DFT results

Formula; Symmetry; System; Functional; Result
HfAlC2; P4/mmm; (110) surface, 9.0 Å film; PET-OMat-S (machine-learned potential); surface energy 1.1 J/m2
rhombohedral KB₂SbO₆; R3̄, no. 148; Oᵢ⁰, 40-site supercell; DFT-HSE06; "calculated largest gap near E_F 5.326 eV; calculated occupied-unoccupied gap 5.326 eV"